First-principles data

The (100) surface of TiVO4 in Cmmm (13.0 Å film) was studied in DFT (PBE), where its mean distance to the nearest neighbour equals 1.848 Å, its distance between the film's outermost nuclei equals 12.79 Å and its shortest distance between two atoms equals 1.751 Å. Within DFT (PBE), ZrOSe(001) in #198 (11.6 Å slab) is found to have an electron affinity of 3.03 eV. Within PBE+D3(BJ), neutral interstitial Li (Li_i) in W2SSe3 in #156 (24-site supercell) is found to have a largest shift of a host atom of 0.973 Å. Within r2SCAN meta-GGA, F at the O position (FO) in MnO in #166 (1-in-14 replacement) (remark: doubtful) is found to have a net spin moment of the cell of 0.000 μB and a largest spin moment on one atom of 4.165 μB.